| Formula | Symmetry | System | Functional | Remark | Result |
|---|---|---|---|---|---|
| beta-Si₃N₄ | - | P63/m starting geometry | DFT (r2SCAN) | doubtful: it includes the strain energy of another functional's geometry | relative energy E_rel (reference: P31c structure) -3.17 meV/atom |
| SrAs2O6 | P-31m | at 2 GPa | DFT-LDA | - | volume 12.0 Å³/atom |
| TaPtSe4 | C2/m | at 2 GPa | PBE+D3(BJ) | - | N(E) within ~0.2 eV of EF 0.563 states/eV per atom |
| La₂Co₂AlAs | P4mm, tetragonal | (001) biaxial strain, ε = +1% | PET-OMat-S (machine-learned potential) | - | volume 21.4 Å³/atom |